DFT results

## C1 Ge1 Si1 Sn1 (I2_12_12_1, orthorhombic), neutral germanium-on-tin antisite defect (GeSn), 32 atoms per supercell
HSE06 hybrid DFT results
remark: doubtful: the result may have an error that comes from the set-up or the analysis
mean outward relaxation of the nearest neighbours around the defect: -0.147 Å

## Al1 Fe2 V1 (F222, orthorhombic)
MACE-MPA-0 (machine-learned potential) results
mixing energy relative to VAl3 and VFe3 in the I4/mmm structure: -57.18 meV per atom

## Ca2NF (Fd-3m), (001) surface, 7.4 Å film
DFT (PBEsol) results
surface energy per unit area: 0.66 J/m2

## ordered Ba0.75Sr0.25Mg (P4/mmm, tetragonal), neutral missing magnesium atom (VMg) (8-fold site), 32 atoms per supercell
r2SCAN meta-GGA results
mean density of states in a window of roughly ±0.4 eV centred on E_F: 0.964 states/eV per atom